DFT results

1. elementary step cyclo[C(CH2CH2)CHCHCHCHCH]* + O* -> cyclo[C(CHCH2)CHCHCHCHCH]* + OH* on the Ru(10-15) surface: harmonic transition-state theory on RPBE//rev-vdW-DF2 (remark: a lower path, on which other bonds change too, may exist) log10 of the forward rate coefficient in s⁻¹ per surface site at 200 °C, for unit coverages of the reactants -7.8, log10 of the forward rate coefficient in s⁻¹ per surface site at 300 °C, for unit coverages of the reactants -4.2, log10 of the forward rate coefficient in s⁻¹ per surface site at 400 °C, for unit coverages of the reactants -1.7, log10 of the reverse rate constant in s⁻¹ at 300 °C, per site at unit coverages -6.6
2. SiCl2CH3(ads) → SiClCH3(ads) + Cl(ads) on the Mo(110) surface: harmonic transition-state theory on rev-vdW-DF2 (remark: this method missed its lab check on barriers; further bonds break past the saddle) log10(k1/s⁻¹), forward step, T = 200 °C 13.0, log10(k1/s⁻¹), forward step, T = 300 °C 13.0, log10(k1/s⁻¹), forward step, T = 400 °C 12.9, log10 of the reverse rate constant in s⁻¹ at 300 °C, per site at unit coverages 8.8